formula, system, functional, remark, EA [eV]
BiScSTe2, 2D sheet, DFT-HSE06, doubtful, 4.88
ordered W0.5Mo0.5Se2, 2D sheet, DFT-HSE06, "doubtful: the k-points may have missed a band edge, or a crossing of bands", 5.06
Sn3Se5Te, 2D sheet, DFT-r2SCAN, doubtful, 5.19
ZnCl2, sheet, HSEsol, -, 2.59
GaSe, "2D sheet, ε_biax = +2.4% in plane", HSE06@PBE, -, 3.79
InGe2SbS5, 2D sheet, DFT-r2SCAN, doubtful, 4.48
ZrSSe, 2D sheet, DFT-r2SCAN, -, 5.27
GeBiSbTe4, "2D sheet, ε_biax = +1% in plane", r²SCAN+rVV10, doubtful, 4.48
Sb2S3, 2D sheet, PBE0@PBE, -, 3.60
GeBi2Te4, 2D sheet, DFT-PBEsol, doubtful, 4.24
Ga4N3Cl3, 2D sheet, DFT (LDA), doubtful, 4.51
Sb2Te3, sheet, DFT (LDA), -, 4.42
MoTe2, sheet, DFT (LDA), -, 3.88
AsSbSe2Te, 2D sheet, PW91, doubtful, 4.71
SnAsSe, "sheet, on the lattice of GeAsSe", DFT-PBEsol, -, 3.70
BiInSe2Te, 2D sheet, HSE06@PBE, doubtful, 4.57
Bi2SeS2, 2D sheet, DFT-PBEsol, -, 3.98
Hf2TiS3Se3, 2D sheet, rev-vdW-DF2, doubtful, 5.45
ZrTiSnSe6, 2D sheet, r²SCAN+rVV10, -, 5.49
SnSSe, "2D sheet, ε_biax = +2% in plane", HSE06@PBE, doubtful, 5.22
Zr2SnSe6, 2D sheet, BLYP, -, 5.35
WSeTe, 2D sheet, DFT-HSE06, doubtful, 3.69
Sb2SeTe2, "sheet, +1.5% biaxial strain in its plane", LAK, doubtful, 4.09
ordered MoTe1.5S0.5, "2D sheet, ε_biax = +2.4% in plane", DFT-PBEsol, doubtful, 3.89
GeS, "sheet, +1.5% biaxial strain in its plane", HSE06@PBE, "doubtful: the step to a band edge, which was taken from another method's bands, may not hold here", 3.00
Al6Se5S, sheet, LAK, -, 3.62
MgSn2O3, sheet, HSE06@PBE, -, 2.40
SnPtTe4, "2D sheet, ε_biax = +3.6% in plane", RPBE, -, 4.85
Ga3P2N, 2D sheet, HSE06@PBE, -, 3.18
MoSe2, "2D sheet, ε_biax = +0.5% in plane", HSE06@PBE, -, 3.39
Ge2Bi3SbTe8, "2D sheet, ε_biax = -1.5% in plane", DFT-r2SCAN, -, 3.94
As2Se3, 2D sheet, DFT (LDA), -, 4.05